Simulation summary

r²SCAN run on Cd2Si2P3Bi (space group C2) finished: mean distance between the bismuth site and the 4 closest atoms = 2.732 angstrom
r²SCAN run on Ag2Bi2SeTe3 (space group No. 12) finished: mean distance between the bismuth site and the 4 closest atoms = 3.063 angstrom
r²SCAN run on BaHfBi2O8 (space group No. 12) finished: mean distance between the bismuth site and the 4 closest atoms = 2.047 angstrom
r²SCAN run on RuBiSe (space group No. 14) finished: mean distance between the bismuth site and the 4 closest atoms = 2.773 angstrom